With DFT (r2SCAN), we obtain for tetragonal europium cobalt arsenide EuCo2As2 [I4/mmm] an average QTAIM charge of Eu of 1.38 e, an average QTAIM charge of Co of 0.03 e and an average QTAIM charge of As of -0.72 e.
With DFT (r2SCAN), we obtain for tetragonal Fe-Ga compound Fe8Ga [I4/mmm] a log-log slope of magnetic moment versus volume of 0.63 and a bulk modulus of 161 GPa.
With r²SCAN+rVV10, we obtain for Ba9La2S12 [C2/m] a shortest La–S distance of 2.95 Å and a shortest Ba–S distance of 3.05 Å.
With DFT (r2SCAN), we obtain for PtCu2Au3 [C2/m] a small-sphere absorption in water over the 400–700 nm range of 22 μm²/μm³ and a small-sphere absorption in water over the 700–1350 nm range of 4.2 μm²/μm³.
With DFT (r2SCAN), we obtain for monoclinic Ta2V4Ge3C3 [C2/c] a shortest V–C distance of 2.05 Å, a shortest Ta–C distance of 2.14 Å and a shortest V–Ge distance of 2.63 Å.
Calculations on tetragonal barium gold tin germanide Ba2Au3SnGe4 [P-4m2] with DFT (r2SCAN) yield an unscreened Drude ħω_p of 3.45 eV, a smallest eigenvalue of the unscreened plasma frequency tensor of 1.88 eV, a position of the lowest plasmon resonance of 12.09 eV, a solar absorptance α_s (opaque) of 40 %, a visible light transmittance of a 10 nm film of 25 % and a hyperbolic bandwidth of 0.00 eV.
Calculations on trigonal potassium bismuth magnesium iodide KBiMgI6 [P312] with r²SCAN+rVV10 shifted to the HSE06 gap yield a refractive index for 589 nm light polarised normal to the c axis of 2.37 and a refractive index n in the crystallographic c direction at λ = 589 nm of 2.28.
With DFT (r2SCAN), we obtain for hexagonal lanthanum ruthenium silicide La2Ru12Si7 [P-6] an intensity reflection coefficient at 450 nm of 51 %, an intensity reflection coefficient at 550 nm of 57 %, an intensity reflection coefficient at 633 nm of 56 % and an intensity reflection coefficient at 650 nm of 56 %.